First-principles data

r²SCAN run on Hf3AuIn2 (space group P4/mmm) finished: unscreened Drude ħω_p = 4.49 eV, minimum unscreened plasma energy over polarizations = 3.98 eV, lowest plasmon energy = 13.85 eV, −Re(ε)/Im(ε) at a wavelength of 633 nm = 0.03, percentage of solar radiation absorbed by an opaque slab = 43 %, fraction of daylight transmitted by a 10-nm-thick film = 32 %
r²SCAN run on Au₃PdLa₂Ge₄ (space group P4mm) finished: unscreened Drude ħω_p = 4.45 eV, minimum unscreened plasma energy over polarizations = 3.27 eV, lowest plasmon energy = 12.77 eV, percentage of solar radiation absorbed by an opaque slab = 42 %, fraction of daylight transmitted by a 10-nm-thick film = 24 %, width of the hyperbolic region = 0.00 eV
r²SCAN run on Sn₅Cu₂Ca₅ (space group Immm) finished: unscreened Drude ħω_p = 3.60 eV, minimum unscreened plasma energy over polarizations = 3.48 eV, lowest plasmon energy = 12.57 eV, percentage of solar radiation absorbed by an opaque slab = 48 %, fraction of daylight transmitted by a 10-nm-thick film = 27 %, width of the hyperbolic region = 0.00 eV
r²SCAN run on InNi₇As₂ (space group I4/mmm) finished: unscreened Drude ħω_p = 3.83 eV, minimum unscreened plasma energy over polarizations = 3.73 eV, lowest plasmon energy = 16.60 eV, −Re(ε)/Im(ε) at a wavelength of 633 nm = 0.46, percentage of solar radiation absorbed by an opaque slab = 37 %, fraction of daylight transmitted by a 10-nm-thick film = 29 %
r²SCAN run on Zn₂RuSc₃ (space group Cmmm) finished: unscreened Drude ħω_p = 3.64 eV, minimum unscreened plasma energy over polarizations = 2.70 eV, lowest plasmon energy = 13.36 eV, percentage of solar radiation absorbed by an opaque slab = 46 %, fraction of daylight transmitted by a 10-nm-thick film = 25 %, width of the hyperbolic region = 0.00 eV
r²SCAN run on Ir₇Hf₄Si₆ (space group Im3̄m) finished: unscreened Drude ħω_p = 2.40 eV, lowest plasmon energy = 0.50 eV, interband absorption edge = 1.02 eV, extent of the optically clear region above the plasmon energy = 0.52 eV, percentage of solar radiation absorbed by an opaque slab = 54 %, fraction of daylight transmitted by a 10-nm-thick film = 20 %
r²SCAN run on In₂Pt₄Y₃ (space group C2/m) finished: unscreened Drude ħω_p = 3.92 eV, minimum unscreened plasma energy over polarizations = 2.83 eV, lowest plasmon energy = 12.29 eV, −Re(ε)/Im(ε) at a wavelength of 633 nm = 0.38, percentage of solar radiation absorbed by an opaque slab = 40 %, fraction of daylight transmitted by a 10-nm-thick film = 36 %
r²SCAN run on Sn₃ZnRh₄La₂ (space group P4̄m2) finished: unscreened Drude ħω_p = 3.57 eV, minimum unscreened plasma energy over polarizations = 2.61 eV, lowest plasmon energy = 13.18 eV, −Re(ε)/Im(ε) at a wavelength of 633 nm = 0.02, percentage of solar radiation absorbed by an opaque slab = 43 %, fraction of daylight transmitted by a 10-nm-thick film = 27 %
r²SCAN run on ordered Zn₃In₀.₂₅Ga₁.₇₅ (space group R3̄m) finished: unscreened Drude ħω_p = 6.06 eV, minimum unscreened plasma energy over polarizations = 5.73 eV, lowest plasmon energy = 12.83 eV, −Re(ε)/Im(ε) at a wavelength of 633 nm = 1.7, percentage of solar radiation absorbed by an opaque slab = 13 %, fraction of daylight transmitted by a 10-nm-thick film = 10 %
r2SCAN+rVV10 run on La₃SbTe₂ (space group P3̄m1) finished: unscreened Drude ħω_p = 4.13 eV, minimum unscreened plasma energy over polarizations = 3.93 eV, lowest plasmon energy = 10.55 eV, percentage of solar radiation absorbed by an opaque slab = 60 %, fraction of daylight transmitted by a 10-nm-thick film = 58 %, width of the hyperbolic region = 0.00 eV
r²SCAN run on Ta₃CP (space group Cmcm) finished: unscreened Drude ħω_p = 4.97 eV, minimum unscreened plasma energy over polarizations = 3.94 eV, lowest plasmon energy = 22.47 eV, −Re(ε)/Im(ε) at a wavelength of 633 nm = 0.09, percentage of solar radiation absorbed by an opaque slab = 38 %, fraction of daylight transmitted by a 10-nm-thick film = 27 %
r2SCAN+rVV10 run on Tb₁₀B₂Br₁₅ (space group P1̄) finished: unscreened Drude ħω_p = 1.15 eV, minimum unscreened plasma energy over polarizations = 0.67 eV, lowest plasmon energy = 16.80 eV, percentage of solar radiation absorbed by an opaque slab = 76 %, fraction of daylight transmitted by a 10-nm-thick film = 63 %, width of the hyperbolic region = 0.00 eV
r²SCAN run on AlSc₄N₂S (space group P6̄m2) finished: unscreened Drude ħω_p = 3.41 eV, minimum unscreened plasma energy over polarizations = 1.13 eV, lowest plasmon energy = 14.37 eV, percentage of solar radiation absorbed by an opaque slab = 55 %, fraction of daylight transmitted by a 10-nm-thick film = 36 %, width of the hyperbolic region = 0.00 eV
r²SCAN run on Pd₂La₂Ca (space group P4/mbm) finished: unscreened Drude ħω_p = 3.11 eV, lowest plasmon energy = 10.11 eV, −Re(ε)/Im(ε) at a wavelength of 633 nm = 0.17, percentage of solar radiation absorbed by an opaque slab = 43 %, fraction of daylight transmitted by a 10-nm-thick film = 32 %, width of the hyperbolic region = 0.00 eV
r²SCAN run on GdAu (space group Pm-3m) finished: unscreened Drude ħω_p = 5.00 eV, lowest plasmon energy = 11.63 eV, −Re(ε)/Im(ε) at a wavelength of 633 nm = 0.42, percentage of solar radiation absorbed by an opaque slab = 40 %, fraction of daylight transmitted by a 10-nm-thick film = 42 %, mean interband ε″ (800–2500 nm) = 31
r2SCAN+U run on Pu₂Br₄F (space group R3̄m) finished: unscreened Drude ħω_p = 0.34 eV, lowest plasmon energy = 0.26 eV, interband absorption edge = 2.65 eV, extent of the optically clear region above the plasmon energy = 2.40 eV, percentage of solar radiation absorbed by an opaque slab = 87 %, fraction of daylight transmitted by a 10-nm-thick film = 92 %
r²SCAN run on Sc₄GeN₃ (space group P6₃/mmc) finished: unscreened Drude ħω_p = 3.37 eV, minimum unscreened plasma energy over polarizations = 1.44 eV, lowest plasmon energy = 13.61 eV, −Re(ε)/Im(ε) at a wavelength of 633 nm = 0.31, percentage of solar radiation absorbed by an opaque slab = 51 %, fraction of daylight transmitted by a 10-nm-thick film = 53 %
r²SCAN run on La2Ni3 (space group Cmce) finished: unscreened Drude ħω_p = 2.89 eV, minimum unscreened plasma energy over polarizations = 2.70 eV, lowest plasmon energy = 9.24 eV, −Re(ε)/Im(ε) at a wavelength of 633 nm = 0.11, percentage of solar radiation absorbed by an opaque slab = 40 %, fraction of daylight transmitted by a 10-nm-thick film = 19 %
r²SCAN run on Ni₂LuSi₂ (space group I4/mmm) finished: unscreened Drude ħω_p = 5.21 eV, minimum unscreened plasma energy over polarizations = 4.67 eV, lowest plasmon energy = 17.49 eV, −Re(ε)/Im(ε) at a wavelength of 633 nm = 0.25, percentage of solar radiation absorbed by an opaque slab = 41 %, fraction of daylight transmitted by a 10-nm-thick film = 41 %
r2SCAN+rVV10 run on Ba2Pd2GaAl (space group Ibam) finished: unscreened Drude ħω_p = 4.12 eV, minimum unscreened plasma energy over polarizations = 1.74 eV, lowest plasmon energy = 8.25 eV, −Re(ε)/Im(ε) at a wavelength of 633 nm = 0.47, percentage of solar radiation absorbed by an opaque slab = 35 %, fraction of daylight transmitted by a 10-nm-thick film = 32 %
r²SCAN run on Rh₂RuLaB (space group P4/mmm) finished: unscreened Drude ħω_p = 4.52 eV, minimum unscreened plasma energy over polarizations = 4.28 eV, lowest plasmon energy = 13.51 eV, percentage of solar radiation absorbed by an opaque slab = 47 %, fraction of daylight transmitted by a 10-nm-thick film = 21 %, width of the hyperbolic region = 0.00 eV
r2SCAN+rVV10 run on BaAu2Bi2 (space group P4/nmm) finished: unscreened Drude ħω_p = 4.19 eV, minimum unscreened plasma energy over polarizations = 2.39 eV, lowest plasmon energy = 10.57 eV, −Re(ε)/Im(ε) at a wavelength of 633 nm = 0.02, percentage of solar radiation absorbed by an opaque slab = 45 %, fraction of daylight transmitted by a 10-nm-thick film = 28 %
r²SCAN run on Rh₃Mg₃Sc (space group Cmmm) finished: unscreened Drude ħω_p = 4.73 eV, minimum unscreened plasma energy over polarizations = 4.64 eV, −Re(ε)/Im(ε) at a wavelength of 633 nm = 0.07, percentage of solar radiation absorbed by an opaque slab = 43 %, fraction of daylight transmitted by a 10-nm-thick film = 29 %, width of the hyperbolic region = 0.00 eV
r²SCAN run on AgPt₂Ca₂ (space group Immm) finished: unscreened Drude ħω_p = 4.54 eV, minimum unscreened plasma energy over polarizations = 3.77 eV, lowest plasmon energy = 7.82 eV, −Re(ε)/Im(ε) at a wavelength of 633 nm = 0.03, percentage of solar radiation absorbed by an opaque slab = 49 %, fraction of daylight transmitted by a 10-nm-thick film = 36 %
r²SCAN run on FeNbHf₂ (space group P4/mmm) finished: unscreened Drude ħω_p = 4.94 eV, minimum unscreened plasma energy over polarizations = 3.75 eV, lowest plasmon energy = 18.75 eV, −Re(ε)/Im(ε) at a wavelength of 633 nm = 0.27, percentage of solar radiation absorbed by an opaque slab = 38 %, fraction of daylight transmitted by a 10-nm-thick film = 25 %
r²SCAN run on Au₂LaSr (space group P4/mmm) finished: unscreened Drude ħω_p = 5.57 eV, minimum unscreened plasma energy over polarizations = 5.47 eV, lowest plasmon energy = 2.80 eV, extent of the optically clear region above the plasmon energy = 0.00 eV, −Re(ε)/Im(ε) at a wavelength of 633 nm = 1.1, percentage of solar radiation absorbed by an opaque slab = 36 %
r²SCAN run on In₃Ti₂Mg (space group P4/mmm) finished: unscreened Drude ħω_p = 3.28 eV, minimum unscreened plasma energy over polarizations = 2.43 eV, lowest plasmon energy = 13.25 eV, percentage of solar radiation absorbed by an opaque slab = 42 %, fraction of daylight transmitted by a 10-nm-thick film = 17 %, width of the hyperbolic region = 0.00 eV
r2SCAN+rVV10 run on FeMnY₂ (space group R3m) finished: unscreened Drude ħω_p = 2.35 eV, minimum unscreened plasma energy over polarizations = 1.53 eV, lowest plasmon energy = 12.65 eV, percentage of solar radiation absorbed by an opaque slab = 47 %, fraction of daylight transmitted by a 10-nm-thick film = 29 %, width of the hyperbolic region = 0.00 eV
r2SCAN+rVV10 run on Ir₃PdSe₈ (space group C2/m) finished: unscreened Drude ħω_p = 3.62 eV, minimum unscreened plasma energy over polarizations = 2.90 eV, lowest plasmon energy = 21.77 eV, percentage of solar radiation absorbed by an opaque slab = 48 %, fraction of daylight transmitted by a 10-nm-thick film = 35 %, width of the hyperbolic region = 0.00 eV
r²SCAN run on AgPt₂B (space group R3̄m) finished: unscreened Drude ħω_p = 4.97 eV, lowest plasmon energy = 19.05 eV, −Re(ε)/Im(ε) at a wavelength of 633 nm = 0.49, percentage of solar radiation absorbed by an opaque slab = 42 %, fraction of daylight transmitted by a 10-nm-thick film = 35 %, width of the hyperbolic region = 0.00 eV
r²SCAN run on Pt₅Zr (space group Cmmm) finished: unscreened Drude ħω_p = 4.70 eV, minimum unscreened plasma energy over polarizations = 3.96 eV, lowest plasmon energy = 12.60 eV, percentage of solar radiation absorbed by an opaque slab = 39 %, fraction of daylight transmitted by a 10-nm-thick film = 15 %, width of the hyperbolic region = 0.00 eV
r²SCAN run on ZrHf₆Sc (space group Amm2) finished: unscreened Drude ħω_p = 3.59 eV, minimum unscreened plasma energy over polarizations = 3.44 eV, lowest plasmon energy = 8.87 eV, percentage of solar radiation absorbed by an opaque slab = 42 %, fraction of daylight transmitted by a 10-nm-thick film = 18 %, width of the hyperbolic region = 0.00 eV